DFT results

GGA-PBEsol gives CeCu2Pb2 (I4/mmm) a ρ_calc of 10.22 g/cc, a mean NN distance of 2.773 Å, an a of 4.445 Å, a c-axis length of 11.22 Å and an average distance from the Pb site to its 5 nearest neighbors of 2.662 Å.

GGA-PBEsol predicts that CrMoB4 (P6/mmm) has a ρ_calc of 6.576 g/cc, a mean NN distance of 1.925 Å, an a of 2.996 Å, a c-axis length of 12.42 Å and an average distance from the Mo site to its 12 nearest neighbors of 2.387 Å.

r²SCAN gives rhombohedral In3Al4AsP6 (R3m) a ρ_calc of 3.680 g/cc, a mean NN distance of 2.428 Å, an a of 4.014 Å, a c-axis length of 69.19 Å and an average distance from the P site to its 4 nearest neighbors of 2.447 Å.

r²SCAN predicts that hcp Ta (P63/mmc) has a ρ_calc of 16.20 g/cc, a mean NN distance of 2.894 Å, an a of 2.894 Å, a c-axis length of 5.115 Å and an average distance from the Ta site to its 12 nearest neighbors of 2.974 Å. Measurements on Ta (Im-3m) find a density of 16.654 g/cm³ (given as specific gravity).

GGA-PBEsol predicts that rhombohedral CaTiH4 (R-3m) has a ρ_calc of 2.782 g/cc, a mean NN distance of 1.953 Å, an a of 3.344 Å, a c-axis length of 17.00 Å and an average distance from the Ca site to its 8 nearest neighbors of 2.211 Å.

r²SCAN predicts that orthorhombic Ba2Ga2O5 (Imma) has a ρ_calc of 6.294 g/cc, a mean NN distance of 2.085 Å, an a of 5.778 Å, a b lattice parameter of 15.36 Å, a c-axis length of 5.877 Å and an average distance from the Ga site to the atoms in its nearest-neighbour shell of 1.992 Å.

r²SCAN gives tetragonal MgCdHg2Se4 (P4mm) a ρ_calc of 7.691 g/cc, a mean NN distance of 2.788 Å, an a of 3.966 Å, a c-axis length of 11.72 Å and an average distance from the Se site to its 6 nearest neighbors of 2.847 Å.

r²SCAN predicts that trigonal Ag2Se (P-3m1) has a ρ_calc of 7.927 g/cc, a mean NN distance of 2.736 Å, an a of 4.255 Å, a c-axis length of 3.937 Å and an average distance from the Ag site to its 6 nearest neighbors of 2.815 Å. Measurements on Ag2Se (orthorhombic, P212121) find a density of 8.2 g/cm³.

r²SCAN gives orthorhombic Cs2O (Pnnm) a ρ_calc of 4.730 g/cc, a mean NN distance of 2.844 Å, an a of 6.354 Å, a b lattice parameter of 7.202 Å, a c-axis length of 4.324 Å and a shortest interatomic distance involving Cs of 2.844 Å. When Cs2O (R-3m) is measured, the density is 4.65 g/cm³.

r²SCAN predicts that hexagonal Sc3CoPb3Ge2 (P-62m) has a ρ_calc of 8.303 g/cc, a mean NN distance of 2.842 Å, an a of 7.476 Å, a c-axis length of 3.969 Å and an average distance from the Pb site to its 12 nearest neighbors of 3.111 Å.

HSE gives rock-salt SrO (Fm-3m) (+3% equibiaxial strain in (110)) a ρ_calc of 4.791 g/cc, a mean NN distance of 2.599 Å, a shortest bond length from O to its first coordination sphere of 2.599 Å, a longest O bond length in the first coordination shell of 2.661 Å and an out-of-plane strain ε⊥ for the (110) orientation of -1.793 %. As measured, unstrained SrO (Fm-3m) has a density of 4.9 g/cm³.

r²SCAN predicts that orthorhombic MnFe3N4 (Amm2) has a ρ_calc of 6.174 g/cc and a mean NN distance of 1.813 Å.